Relaxed structures from a DFT study of interstitial H in amorphous In-Mg oxide (In:Mg = 5:1)

They can include metastable forms and reference structures, such as a clean host or a free molecule. Learned potentials proposed many of the starting structures, and made any amorphous part.

A periodic cell (HIn50Mg10O85, charge +1), relaxed in r2SCAN:
146
Lattice="12.3507 0 0 0 12.3507 0 0 0 12.3507" pbc="T T T"
In 5.029 0.354 0.013
O 5.574 9.285 0.075
O 0.817 11.892 0.143
In 11.704 1.118 0.366
In 2.232 6.439 0.382
In 11.83 4.286 0.505
O 3.289 4.429 0.51
O 1.933 8.639 0.637
O 9.613 0.314 0.732
O 8.766 6.875 0.777
In 6.927 7.841 0.784
O 3.735 11.097 0.794
O 5.372 6.441 0.923
In 8.576 2.14 0.992
O 5.491 2.165 0.969
O 7.865 4.218 1.002
In 5.623 4.245 1.098
In 8.527 10.957 1.349
O 10.613 2.81 1.372
O 6.534 11.967 1.353
In 10.558 7.989 1.535
O 10.79 10.165 1.483
In 2.126 12.262 1.813
O 11.015 5.861 1.905
In 5.344 10.325 2.155
In 9.104 5.196 2.337
O 7.348 9.34 2.26
O 12.336 0.766 2.409
O 0.633 4.017 2.417
O 2.449 6.389 2.46
O 2.918 1.636 2.63
In 2.736 3.778 2.562
O 0.121 7.998 2.616
In 2.157 8.671 2.735
Mg 4.495 6.583 2.782
In 5.868 1.241 2.861
O 7.767 2.048 2.854
O 4.7 4.637 2.899
Mg 0.469 6.001 2.888
O 4.369 8.604 3.03
O 1.835 10.702 3.134
In 11.631 2.612 3.349
In 11.006 11.725 3.256
O 8.99 11.349 3.375
O 7.958 6.483 3.554
H 8.661 7.224 3.583
O 9.788 8.233 3.61
O 4.868 11.889 3.606
O 9.861 3.975 3.899
O 5.138 2.376 4.438
In 8.372 9.662 4.36
In 11.7 8.327 4.489
O 10.507 1.257 4.566
In 8.523 2.317 4.721
O 2.733 3.67 4.695
In 3.219 1.575 4.779
Mg 4.728 4.338 4.83
O 0.159 6.211 4.806
O 11.766 10.461 4.781
O 2.157 8.452 4.925
O 5.194 6.491 5.084
O 6.413 9.84 5.116
In 4.542 8.593 5.19
In 1.75 10.613 5.234
In 10.925 5.06 5.322
O 12.152 3.375 5.437
O 1.681 0.379 5.456
O 7.269 4.066 5.533
In 7.358 6.293 5.532
O 7.12 0.895 5.62
In 5.476 11.782 5.617
O 3.778 10.435 6.049
Mg 1.52 3.983 6.149
O 8.44 8.128 6.171
Mg 5.854 2.409 6.321
Mg 1.409 7.167 6.3
O 11.899 8.102 6.537
O 8.895 10.876 6.481
O 4.341 1.017 6.641
In 11.107 2.04 6.621
O 9.62 5.629 6.741
In 11 10.772 6.728
O 9.085 2.43 6.817
O 4.844 4.115 6.802
O 2.097 5.519 7.189
In 7.148 9.55 7.17
O 0.9 10.628 7.244
Mg 5.041 6.174 7.268
O 5.257 8.332 7.255
In 8.069 0.402 7.448
O 11.591 0.278 7.452
In 1.593 0.39 7.546
In 8.091 4.214 7.482
In 10.131 7.572 7.482
O 1.768 2.583 7.629
O 7.01 6.081 7.645
O 6.222 11.406 7.684
O 2.33 8.211 7.97
In 3.784 9.72 8.071
O 6.605 1.959 8.218
In 3.497 3.755 8.287
O 10.767 9.488 8.437
O 11.183 3.184 8.513
In 4.918 0.549 8.662
In 0.558 9.128 8.706
O 3.129 11.769 8.79
O 4.298 5.731 9.037
O 9.224 0.523 9.132
Mg 7.575 7.218 9.14
In 2.228 6.385 9.167
O 0.225 7.083 9.236
O 7.654 9.207 9.197
Mg 11.229 0.129 9.414
O 0.806 0.75 9.522
O 9.537 7.199 9.487
In 0.535 2.848 9.583
O 8.103 4.113 9.562
O 4.336 2.443 9.797
In 9.656 2.746 9.917
O 2.095 4.247 9.896
O 4.518 9.622 9.992
In 6.466 2.686 10.196
In 9.617 9.403 10.26
O 1.423 9.937 10.549
O 5.863 12.316 10.51
In 6.403 10.242 10.621
In 11.244 6.518 10.677
O 10.882 11.04 10.733
In 2.054 11.968 10.684
O 10.871 1.432 10.879
In 5.043 6.17 10.944
O 6.982 6.952 10.954
Mg 9.178 0.053 11.105
O 3.217 7.152 11.058
O 8.088 1.938 11.311
O 10.259 4.705 11.27
O 6.027 4.375 11.363
In 2.86 2.989 11.474
In 8.213 5.291 11.511
O 8.277 10.524 11.567
O 10.937 8.334 11.732
In 3.451 9.279 11.74
O 0.686 2.772 11.828
O 3.079 0.987 11.878
O 0.442 5.87 11.967
In 12.191 10.05 12.14

A periodic cell (HIn50Mg10O85, charge +1), relaxed in HSE06:
146
Lattice="12.3507 0 0 0 12.3507 0 0 0 12.3507" pbc="T T T"
In 5.019 0.362 0.022
O 5.587 9.278 0.065
O 0.8 11.911 0.155
In 11.699 1.145 0.375
In 2.253 6.421 0.378
In 11.829 4.303 0.494
O 3.278 4.396 0.518
O 9.598 0.324 0.73
O 2.065 8.575 0.671
O 8.751 6.888 0.782
In 6.915 7.829 0.782
O 3.74 11.108 0.803
O 5.382 6.424 0.927
O 5.471 2.153 1.007
In 8.583 2.151 0.992
O 7.864 4.225 1.011
In 5.609 4.231 1.102
In 8.517 10.966 1.333
O 6.524 11.958 1.347
O 10.614 2.828 1.36
In 10.561 7.997 1.517
O 10.75 10.159 1.454
In 2.11 12.236 1.83
O 11.007 5.878 1.888
O 7.332 9.341 2.242
In 5.334 10.329 2.152
In 9.11 5.208 2.328
O 12.287 0.764 2.417
O 0.62 4.017 2.415
O 2.441 6.366 2.459
O 2.859 1.618 2.648
In 2.718 3.762 2.569
O 0.123 8.019 2.605
Mg 4.473 6.574 2.763
In 2.169 8.656 2.75
In 5.899 1.228 2.875
O 7.789 2.032 2.856
O 4.68 4.631 2.897
Mg 0.461 6.013 2.869
O 4.386 8.597 3.05
O 1.86 10.686 3.154
In 11.616 2.626 3.342
In 10.965 11.762 3.304
O 8.979 11.315 3.367
O 8.013 6.472 3.59
H 8.715 7.207 3.612
O 9.795 8.238 3.594
O 4.913 11.882 3.618
O 9.869 3.988 3.889
In 8.335 9.613 4.29
O 5.139 2.368 4.432
In 11.697 8.348 4.47
O 10.496 1.281 4.564
In 8.515 2.34 4.727
O 2.725 3.646 4.696
In 3.228 1.568 4.781
Mg 4.707 4.324 4.826
O 0.133 6.228 4.779
O 11.742 10.476 4.787
O 2.161 8.453 4.93
O 5.211 6.491 5.103
O 6.435 9.838 5.126
In 4.567 8.589 5.197
In 1.767 10.6 5.25
In 10.934 5.062 5.309
O 12.144 3.376 5.448
O 1.723 0.355 5.479
In 7.349 6.294 5.536
O 7.129 0.906 5.624
O 7.29 4.077 5.551
In 5.487 11.781 5.628
O 3.797 10.416 6.054
Mg 1.522 3.969 6.157
O 8.447 8.129 6.168
Mg 5.857 2.406 6.325
Mg 1.389 7.173 6.29
O 11.883 8.103 6.509
O 4.36 1.007 6.638
In 11.099 2.044 6.624
O 8.907 10.906 6.563
In 11.006 10.769 6.743
O 9.091 2.447 6.811
O 4.829 4.106 6.794
O 9.665 5.627 6.751
O 2.062 5.526 7.181
In 7.18 9.566 7.166
O 0.894 10.621 7.245
Mg 5.059 6.158 7.264
O 5.277 8.336 7.254
O 11.593 0.284 7.442
In 8.064 0.412 7.452
In 8.141 4.24 7.48
In 10.137 7.577 7.469
In 1.587 0.379 7.553
O 1.782 2.573 7.634
O 7.028 6.078 7.643
O 6.224 11.404 7.683
O 2.335 8.222 7.986
In 3.805 9.707 8.07
O 6.593 1.937 8.229
In 3.505 3.738 8.289
O 10.791 9.477 8.438
O 11.187 3.154 8.528
In 4.915 0.541 8.665
In 0.571 9.131 8.723
O 3.124 11.768 8.79
O 4.297 5.714 9.016
O 9.216 0.587 9.133
In 2.234 6.378 9.146
Mg 7.585 7.22 9.135
O 7.64 9.208 9.201
O 0.247 7.091 9.252
Mg 11.216 0.168 9.405
O 0.802 0.75 9.523
O 9.547 7.218 9.466
In 0.544 2.845 9.573
O 8.114 4.099 9.554
O 4.347 2.448 9.793
In 9.646 2.723 9.907
O 2.101 4.23 9.887
O 4.505 9.643 10.001
In 6.472 2.69 10.182
In 9.597 9.405 10.229
O 5.838 12.305 10.521
O 1.367 9.956 10.581
In 6.398 10.252 10.623
In 11.255 6.546 10.678
O 10.824 11.068 10.689
In 2.043 11.962 10.683
O 10.862 1.441 10.898
In 5.053 6.136 10.916
O 6.982 6.915 10.939
O 3.24 7.111 11.043
Mg 9.174 0.066 11.103
O 8.073 1.956 11.323
O 10.258 4.753 11.272
O 6.024 4.356 11.372
In 2.848 2.981 11.469
In 8.216 5.282 11.519
O 8.27 10.529 11.553
O 10.924 8.36 11.711
In 3.486 9.253 11.748
O 3.082 0.983 11.841
O 0.676 2.788 11.816
O 0.443 5.891 11.986
In 12.09 10.132 12.103

A periodic cell (In50Mg10O85), relaxed in r2SCAN:
145
Lattice="12.3507 0 0 0 12.3507 0 0 0 12.3507" pbc="T T T"
In 5.022 0.372 0.012
O 5.545 9.302 0.022
O 0.819 11.918 0.145
In 11.716 1.135 0.405
In 2.261 6.432 0.388
In 11.793 4.326 0.528
O 3.3 4.434 0.505
O 8.766 6.954 0.716
In 6.877 7.826 0.704
O 2.011 8.605 0.652
O 9.589 0.34 0.804
O 3.718 11.122 0.79
O 5.328 6.434 0.884
O 5.472 2.175 0.989
In 8.617 2.25 1.053
In 5.667 4.252 1.136
O 7.898 4.327 1.123
O 10.659 2.79 1.389
O 10.796 10.15 1.45
In 8.5 10.978 1.366
O 6.504 11.963 1.36
In 10.651 7.981 1.473
In 2.102 12.255 1.843
O 10.985 5.855 1.885
O 7.278 9.331 2.116
In 5.295 10.337 2.135
O 0.626 4.02 2.428
O 12.299 0.723 2.459
In 8.965 5.604 2.509
O 2.479 6.352 2.473
O 2.892 1.644 2.631
In 2.734 3.802 2.562
O 0.183 7.997 2.602
In 2.205 8.644 2.744
Mg 4.598 6.581 2.827
In 5.856 1.241 2.865
O 7.784 1.95 2.875
O 4.707 4.628 2.913
Mg 0.477 6.003 2.876
O 4.397 8.6 3.033
O 1.889 10.68 3.146
In 10.896 11.724 3.306
In 11.611 2.621 3.353
O 8.985 10.986 3.436
O 7.445 6.699 3.455
O 9.906 7.91 3.534
O 4.858 11.893 3.616
O 9.769 4.099 3.874
In 8.222 9.072 4.029
O 5.134 2.389 4.438
O 10.439 1.287 4.546
In 11.724 8.339 4.465
In 8.487 2.397 4.726
O 2.71 3.658 4.699
In 3.22 1.566 4.779
Mg 4.662 4.342 4.848
O 0.214 6.196 4.803
O 11.764 10.469 4.795
O 2.173 8.461 4.935
O 5.046 6.47 5.14
O 6.453 9.769 5.058
In 4.545 8.598 5.203
In 1.748 10.618 5.238
In 10.919 5.114 5.266
O 12.109 3.385 5.416
In 7.256 6.296 5.448
O 1.67 0.384 5.454
O 7.267 4.095 5.542
O 7.12 0.92 5.639
In 5.524 11.768 5.602
O 3.791 10.45 6.031
Mg 1.483 4.001 6.135
O 8.498 8.105 6.121
Mg 5.846 2.413 6.328
Mg 1.426 7.166 6.288
O 11.923 8.103 6.513
O 4.341 1.016 6.624
In 11.08 2.074 6.638
In 10.995 10.775 6.747
O 9.067 2.471 6.823
O 4.84 4.104 6.807
O 9.742 5.594 6.825
O 8.922 10.983 6.792
In 7.256 9.597 7.098
O 2.106 5.518 7.188
O 0.891 10.643 7.247
Mg 5.027 6.181 7.264
O 5.302 8.35 7.255
O 11.577 0.306 7.453
In 1.561 0.409 7.544
In 8.064 0.461 7.496
In 8.141 4.289 7.479
In 10.167 7.561 7.479
O 1.737 2.598 7.622
O 7.017 6.113 7.585
O 6.178 11.382 7.674
O 2.362 8.226 7.971
In 3.838 9.741 8.043
O 6.576 1.948 8.234
In 3.477 3.752 8.275
O 11.18 3.185 8.537
O 10.808 9.458 8.451
In 4.9 0.557 8.648
In 0.586 9.13 8.702
O 3.106 11.795 8.777
O 4.31 5.714 9.031
Mg 7.557 7.234 9.114
O 9.204 0.663 9.199
In 2.239 6.39 9.161
O 0.235 7.076 9.209
O 7.651 9.221 9.18
Mg 11.198 0.196 9.423
O 0.788 0.767 9.534
O 9.525 7.201 9.477
In 0.525 2.864 9.615
O 8.084 4.132 9.558
O 4.332 2.467 9.797
In 9.649 2.781 9.95
O 2.091 4.259 9.894
O 4.497 9.703 9.98
In 6.473 2.681 10.204
In 9.597 9.425 10.233
O 5.875 0.014 10.505
O 1.403 9.952 10.562
In 6.404 10.277 10.59
In 11.248 6.526 10.651
O 10.838 11.089 10.708
In 2.055 11.98 10.676
O 10.872 1.468 10.933
In 5.03 6.12 10.948
O 6.96 6.933 10.925
O 3.216 7.142 11.029
Mg 9.173 0.107 11.157
O 10.258 4.714 11.26
O 8.093 2.014 11.387
O 6.06 4.358 11.399
In 2.861 3.002 11.475
In 8.219 5.297 11.557
O 8.267 10.565 11.559
O 10.959 8.361 11.673
In 3.451 9.274 11.714
O 0.69 2.808 11.849
O 3.083 1 11.853
O 0.434 5.906 11.987
In 12.142 10.115 12.101

A periodic cell (HIn50Mg10O85, charge -1), relaxed in r2SCAN:
146
Lattice="12.3507 0 0 0 12.3507 0 0 0 12.3507" pbc="T T T"
O 5.575 9.288 0.041
O 0.854 11.921 0.146
In 11.746 1.139 0.377
In 2.283 6.401 0.397
In 11.786 4.325 0.524
O 3.325 4.421 0.489
O 8.788 6.942 0.677
O 2.075 8.557 0.693
O 9.593 0.345 0.758
O 5.355 6.437 0.839
In 6.922 7.825 0.751
O 3.724 11.121 0.777
O 5.469 2.178 0.957
In 8.614 2.238 1.025
In 5.638 4.256 1.098
O 7.893 4.298 1.064
O 10.666 2.764 1.322
In 8.491 11.015 1.344
O 6.49 11.961 1.34
In 10.622 7.997 1.462
O 10.807 10.194 1.451
O 10.926 5.857 1.916
In 2.119 12.242 1.881
In 5.291 10.327 2.133
O 7.303 9.37 2.156
O 12.331 0.723 2.432
O 0.589 3.995 2.414
In 8.918 5.526 2.508
O 2.334 6.244 2.469
O 2.897 1.673 2.627
In 2.712 3.904 2.577
O 0.15 7.998 2.615
In 5.822 1.259 2.842
O 7.761 1.923 2.839
In 2.236 8.519 2.78
O 4.718 4.658 2.904
Mg 0.386 5.98 2.89
Mg 5.127 6.589 2.932
O 4.459 8.549 3.042
O 1.938 10.609 3.133
O 7.189 6.53 3.197
In 11.585 2.608 3.336
In 10.945 11.716 3.278
O 9.806 8.132 3.445
O 8.966 11.185 3.405
O 4.856 11.894 3.603
O 9.794 3.892 3.764
In 8.268 9.352 4.107
O 5.136 2.405 4.435
In 11.62 8.305 4.451
O 10.487 1.213 4.552
In 8.514 2.319 4.691
O 2.702 3.69 4.713
H 9.261 6.146 4.682
In 3.211 1.603 4.772
Mg 4.665 4.357 4.838
O 0.098 6.196 4.817
O 11.774 10.449 4.77
O 2.248 8.408 4.952
O 5.169 6.477 5.139
O 6.449 9.806 5.08
In 10.748 5.097 5.234
In 4.545 8.581 5.215
In 1.758 10.583 5.218
In 7.396 6.306 5.307
O 1.694 0.362 5.43
O 12.059 3.41 5.398
O 7.345 4.083 5.53
O 7.118 0.906 5.622
In 5.502 11.783 5.601
O 3.797 10.444 6.031
Mg 1.419 4.025 6.117
O 8.553 8.15 6.112
Mg 5.889 2.434 6.314
Mg 1.381 7.154 6.266
O 11.926 8.17 6.494
O 4.343 1.036 6.617
In 11.102 2.047 6.611
In 11.014 10.744 6.728
O 8.931 10.972 6.712
O 9.085 2.433 6.803
O 4.881 4.122 6.791
O 10.036 5.459 7.135
In 7.262 9.587 7.111
O 2.081 5.518 7.175
Mg 5.161 6.176 7.24
O 0.925 10.633 7.232
O 5.323 8.351 7.258
O 11.601 0.275 7.431
In 8.251 4.322 7.449
In 1.583 0.395 7.522
In 8.081 0.448 7.472
O 7.142 6.151 7.517
In 10.224 7.512 7.5
O 1.743 2.596 7.59
O 6.182 11.377 7.663
O 2.367 8.235 7.968
In 3.853 9.736 8.048
O 6.589 1.921 8.218
In 3.482 3.775 8.225
O 11.201 3.085 8.537
O 10.825 9.461 8.451
In 4.914 0.559 8.639
In 0.603 9.143 8.71
O 3.129 11.777 8.769
O 4.347 5.742 8.986
In 2.264 6.401 9.134
Mg 7.6 7.238 9.096
O 9.217 0.622 9.176
O 0.245 7.087 9.202
O 7.665 9.228 9.177
Mg 11.216 0.199 9.395
O 0.817 0.749 9.516
O 8.099 4.129 9.533
O 9.548 7.241 9.516
In 0.555 2.853 9.598
O 4.342 2.478 9.751
In 9.661 2.772 9.94
O 2.115 4.266 9.865
O 4.511 9.656 9.99
In 6.485 2.708 10.161
In 9.618 9.422 10.231
O 5.872 12.327 10.49
O 1.422 9.94 10.583
In 6.414 10.254 10.598
In 11.269 6.532 10.656
O 10.862 11.088 10.694
In 2.077 11.967 10.671
O 10.886 1.451 10.911
In 5.051 6.152 10.92
O 6.981 6.942 10.894
O 3.209 7.122 11.017
Mg 9.191 0.101 11.129
O 10.27 4.714 11.238
O 8.09 2.001 11.347
In 2.886 3.005 11.448
O 6.049 4.366 11.359
In 8.228 5.307 11.53
O 8.283 10.557 11.55
O 10.991 8.374 11.688
In 3.47 9.252 11.733
O 3.11 1.003 11.808
O 0.712 2.813 11.817
O 0.43 5.907 12.002
In 12.146 10.139 12.11
In 5.031 0.368 12.34

A periodic cell (HIn50Mg10O85, charge -1), relaxed in HSE06:
146
Lattice="12.3507 0 0 0 12.3507 0 0 0 12.3507" pbc="T T T"
O 5.584 9.283 0.023
O 0.84 11.935 0.154
In 11.738 1.156 0.381
In 2.29 6.384 0.395
In 11.779 4.336 0.519
O 3.311 4.395 0.498
O 9.573 0.35 0.747
O 8.774 6.949 0.681
In 6.918 7.827 0.738
O 2.173 8.511 0.721
O 5.384 6.422 0.842
O 3.726 11.13 0.79
O 5.454 2.166 0.992
In 8.613 2.24 1.022
In 5.623 4.244 1.1
O 7.887 4.297 1.068
O 10.659 2.777 1.311
In 8.482 11.02 1.327
O 6.482 11.953 1.333
O 10.786 10.192 1.43
In 10.619 8.008 1.458
O 10.911 5.873 1.903
In 2.099 12.219 1.896
O 7.292 9.371 2.139
In 5.286 10.329 2.133
O 12.284 0.719 2.434
O 0.569 3.99 2.412
In 8.917 5.529 2.503
O 2.307 6.219 2.462
O 2.84 1.655 2.643
In 2.691 3.907 2.587
O 0.151 8.015 2.613
O 7.778 1.924 2.841
In 2.246 8.499 2.796
In 5.854 1.244 2.855
O 4.705 4.665 2.902
Mg 0.367 5.988 2.875
Mg 5.166 6.585 2.942
O 4.475 8.547 3.06
O 7.214 6.528 3.224
O 1.95 10.594 3.15
In 11.566 2.617 3.333
In 10.918 11.732 3.305
O 9.811 8.158 3.441
O 8.96 11.172 3.383
O 4.9 11.887 3.613
O 9.796 3.905 3.768
In 8.254 9.345 4.077
O 5.136 2.398 4.425
In 11.616 8.318 4.441
O 10.477 1.233 4.552
In 8.511 2.337 4.696
O 2.7 3.672 4.712
H 9.281 6.17 4.68
In 3.218 1.597 4.767
Mg 4.657 4.347 4.833
O 0.088 6.204 4.795
O 11.752 10.458 4.778
O 2.26 8.404 4.958
O 5.191 6.479 5.146
O 6.473 9.801 5.091
In 10.758 5.104 5.229
In 4.566 8.575 5.222
In 1.778 10.571 5.231
In 7.41 6.302 5.321
O 12.055 3.411 5.408
O 1.736 0.34 5.451
O 7.365 4.09 5.543
O 7.128 0.911 5.623
In 5.511 11.78 5.613
O 3.814 10.427 6.039
Mg 1.425 4.01 6.123
O 8.556 8.151 6.13
Mg 1.365 7.145 6.248
Mg 5.885 2.425 6.313
O 11.914 8.152 6.475
O 4.363 1.024 6.61
In 11.095 2.055 6.614
In 11.023 10.749 6.742
O 9.089 2.44 6.8
O 4.87 4.112 6.784
O 8.945 10.987 6.757
O 10.043 5.462 7.124
In 7.278 9.596 7.112
O 2.059 5.521 7.172
Mg 5.176 6.163 7.235
O 0.919 10.624 7.23
O 5.332 8.354 7.258
O 11.608 0.285 7.421
In 1.579 0.385 7.527
In 8.078 0.459 7.473
In 8.275 4.328 7.451
O 7.151 6.141 7.52
In 10.219 7.516 7.482
O 1.76 2.588 7.596
O 6.194 11.381 7.661
O 2.371 8.244 7.987
In 3.864 9.723 8.05
O 6.582 1.909 8.223
In 3.491 3.765 8.229
O 10.846 9.454 8.444
In 4.913 0.555 8.641
O 11.204 3.063 8.553
In 0.611 9.143 8.722
O 3.125 11.783 8.767
O 4.346 5.734 8.974
In 2.272 6.398 9.12
Mg 7.613 7.236 9.09
O 9.21 0.661 9.172
O 0.272 7.096 9.234
O 7.654 9.226 9.179
Mg 11.204 0.231 9.386
O 0.812 0.751 9.513
O 8.108 4.118 9.527
O 9.563 7.26 9.495
In 0.569 2.851 9.582
O 4.355 2.483 9.745
In 9.66 2.77 9.948
O 2.123 4.251 9.858
O 4.498 9.676 9.995
In 6.491 2.716 10.148
In 9.608 9.426 10.203
O 5.849 12.317 10.5
O 1.388 9.957 10.602
In 6.41 10.263 10.594
In 11.275 6.557 10.663
O 10.827 11.102 10.655
In 2.064 11.966 10.668
O 10.872 1.452 10.925
In 5.061 6.129 10.904
O 6.985 6.908 10.877
O 3.228 7.089 11.016
Mg 9.185 0.109 11.119
O 10.264 4.749 11.239
O 8.078 2.02 11.351
In 2.872 2.998 11.447
O 6.038 4.35 11.366
In 8.227 5.302 11.546
O 8.279 10.558 11.536
O 10.976 8.392 11.68
In 3.494 9.233 11.737
O 3.114 1.001 11.771
O 0.699 2.823 11.8
O 0.425 5.915 12.018
In 12.079 10.192 12.082
In 5.02 0.372 12.349

A periodic cell (HIn50Mg10O85, charge +1), relaxed in r2SCAN:
146
Lattice="12.3507 0 0 0 12.3507 0 0 0 12.3507" pbc="T T T"
O 5.548 9.299 0.065
O 0.815 11.89 0.135
In 11.719 1.123 0.363
In 2.226 6.434 0.379
In 11.786 4.301 0.533
O 3.286 4.451 0.496
O 1.907 8.644 0.629
O 9.597 0.338 0.735
In 6.897 7.85 0.728
O 8.73 6.901 0.814
O 3.71 11.111 0.776
O 5.362 6.438 0.914
O 5.452 2.184 0.986
In 8.607 2.207 1.01
In 5.673 4.257 1.148
O 7.897 4.258 1.065
In 8.499 11.005 1.339
O 6.497 11.959 1.341
O 10.654 2.766 1.373
In 10.553 7.972 1.542
O 10.79 10.155 1.495
In 2.106 12.243 1.82
O 10.968 5.839 1.944
In 5.304 10.325 2.129
O 7.329 9.335 2.21
O 12.341 0.735 2.41
O 0.629 4.017 2.42
In 2.722 3.75 2.534
In 9.003 5.388 2.495
O 2.443 6.412 2.457
O 2.903 1.614 2.627
O 0.105 7.993 2.636
In 2.141 8.657 2.732
O 7.761 1.954 2.843
Mg 4.511 6.584 2.792
In 5.829 1.235 2.854
O 4.644 4.632 2.9
Mg 0.467 5.998 2.885
O 4.364 8.61 3.02
O 1.801 10.685 3.141
In 11.027 11.662 3.243
In 11.639 2.585 3.348
O 8.998 11.277 3.391
O 9.757 8.033 3.604
O 4.866 11.862 3.611
O 7.451 5.862 3.72
O 9.841 3.902 3.88
In 8.343 9.496 4.168
O 5.092 2.374 4.418
In 11.644 8.284 4.504
O 10.561 1.174 4.577
In 8.602 2.076 4.684
O 2.684 3.651 4.687
H 7.304 4.425 4.694
In 3.186 1.56 4.78
Mg 4.611 4.34 4.828
O 0.171 6.186 4.811
O 11.727 10.416 4.806
O 2.181 8.452 4.929
O 5.086 6.535 5.135
O 6.465 9.762 5.103
In 10.907 5.036 5.238
In 4.486 8.61 5.194
In 1.722 10.597 5.243
O 12.141 3.355 5.426
O 1.655 0.363 5.457
O 7.277 3.793 5.462
In 7.285 6.737 5.514
O 7.107 0.842 5.625
In 5.478 11.755 5.614
O 3.775 10.44 6.049
Mg 1.489 3.993 6.147
O 8.577 8.254 6.204
Mg 5.841 2.378 6.277
Mg 1.434 7.157 6.282
O 11.959 8.089 6.544
O 4.326 1.008 6.624
In 11.121 2.062 6.661
O 9.692 5.64 6.726
O 8.906 11.006 6.677
O 9.089 2.434 6.799
O 4.869 4.11 6.779
In 10.988 10.794 6.754
O 2.141 5.516 7.177
Mg 5.036 6.162 7.247
In 7.241 9.651 7.178
O 0.89 10.637 7.243
O 5.341 8.352 7.254
In 8.169 4.285 7.389
O 11.598 0.296 7.48
In 8.052 0.458 7.507
O 7.047 6.104 7.522
In 10.237 7.536 7.532
In 1.585 0.396 7.551
O 1.759 2.591 7.623
O 6.163 11.4 7.697
O 2.373 8.216 7.969
In 3.849 9.725 8.069
O 6.577 1.955 8.197
In 3.494 3.762 8.26
O 11.189 3.225 8.522
O 10.802 9.475 8.454
In 4.893 0.571 8.66
In 0.594 9.13 8.695
O 3.122 11.771 8.788
O 4.332 5.726 9.032
Mg 7.568 7.219 9.11
O 9.223 0.613 9.178
In 2.247 6.389 9.158
O 0.229 7.079 9.226
O 7.664 9.215 9.212
Mg 11.226 0.162 9.438
O 0.81 0.767 9.534
O 8.089 4.147 9.483
O 9.533 7.186 9.486
In 0.524 2.861 9.615
O 4.344 2.476 9.783
In 9.648 2.786 9.916
O 2.096 4.266 9.881
O 4.515 9.637 10.002
In 6.479 2.728 10.159
In 9.615 9.425 10.257
O 1.42 9.938 10.547
O 5.864 12.34 10.502
In 6.398 10.266 10.616
In 11.244 6.528 10.68
O 10.87 11.066 10.744
In 2.055 11.97 10.681
O 10.888 1.484 10.888
O 6.979 6.944 10.934
In 5.036 6.144 10.961
Mg 9.168 0.1 11.121
O 3.212 7.146 11.051
O 8.088 2.015 11.327
O 10.241 4.715 11.266
O 6.061 4.376 11.393
In 2.867 3.011 11.463
In 8.208 5.289 11.548
O 8.266 10.553 11.567
O 10.915 8.343 11.733
In 3.424 9.279 11.728
O 3.078 1.006 11.848
O 0.696 2.808 11.84
O 0.403 5.897 12.012
In 12.185 10.047 12.139
In 5.017 0.381 12.349
